First-principles data

the Fe2CoNi (110) surface (P4/mmm) (3.6 Å thin film) was studied in PBE, where its average distance from each atom to its closest neighbor equals 2.434 Å, its slab thickness d between the centres of the outermost atoms equals 1.854 Å and its separation of the closest pair of atoms equals 2.382 Å.

A (110) slab of NaBi (parent-cubic {100} orientation, thickness of about 12 Å, with replacement of the outermost sodium by cadmium) was studied in PBEsol, where its average distance from each atom to its closest neighbor equals 3.350 Å, its vertical height h between the lowest and highest atoms equals 9.590 Å and its shortest interatomic distance between a substituted site and the remainder of the film equals 3.328 Å.

Within PBEsol, the alpha-quartz silica (0001) surface (7.3 Å thin film) is found to have an average distance from each atom to its closest neighbor of 1.588 Å, a slab thickness d between the centres of the outermost atoms of 6.444 Å and a separation of the closest pair of atoms of 1.524 Å.

Within PBEsol, the InGaPSb (11-20) surface (P3m1) (6.3 Å thin film) is found to have an average distance from each atom to its closest neighbor of 2.455 Å, a slab thickness d between the centres of the outermost atoms of 4.859 Å and a separation of the closest pair of atoms of 2.300 Å.

Within PBE+D3(BJ), an atomically thin sheet of NbMoS3Se (Cm) (2 ML) is found to have an average distance from each atom to its closest neighbor of 2.438 Å, a vertical height h between the lowest and highest atoms of 9.268 Å and a mean interlayer distance of 5.986 Å.

Within PBE, a (110) film of AlAs (about 10 Å thick, with N for the outermost As) is found to have an average distance from each atom to its closest neighbor of 2.175 Å, a vertical height h between the lowest and highest atoms of 6.691 Å and a shortest interatomic distance between a substituted site and the remainder of the film of 1.865 Å.

Within PBEsol, the (010) surface of CoNiGeSi (Pmc21) (11.6 Å film) is found to have an average distance from each atom to its closest neighbor of 2.263 Å, a slab thickness d between the centres of the outermost atoms of 10.32 Å and a separation of the closest pair of atoms of 2.217 Å.

Within PBEsol, a (100) film of FeCo2Ni2 (about 11 Å thick (on the ordered crystal's own axes), with Pt for the outermost Co) is found to have an average distance from each atom to its closest neighbor of 2.430 Å, a vertical height h between the lowest and highest atoms of 10.14 Å and a shortest interatomic distance between a substituted site and the remainder of the film of 2.488 Å.

the Zr2NbN3 (10-10) surface (P-3m1) (11.0 Å thin film) was studied in PBEsol, where its average distance from each atom to its closest neighbor equals 2.137 Å, its slab thickness d between the centres of the outermost atoms equals 9.765 Å and its separation of the closest pair of atoms equals 1.957 Å.

Within r2SCAN, the ThAg2 (11-20) surface (P6/mmm) (4.8 Å thin film) is found to have an average distance from each atom to its closest neighbor of 3.078 Å, a slab thickness d between the centres of the outermost atoms of 3.088 Å and a separation of the closest pair of atoms of 3.051 Å.

Within PBEsol, the Au3In (100) surface (Pmmn) (4.7 Å thin film) is found to have an average distance from each atom to its closest neighbor of 2.906 Å, a slab thickness d between the centres of the outermost atoms of 2.498 Å and a separation of the closest pair of atoms of 2.869 Å.

Within PBEsol, a (110) slab of cesium hexafluoronickelate(IV) (Fm-3m) (9.4 Å thin film) is found to have an average distance from each atom to its closest neighbor of 2.071 Å, a slab thickness d between the centres of the outermost atoms of 8.597 Å and a separation of the closest pair of atoms of 1.781 Å.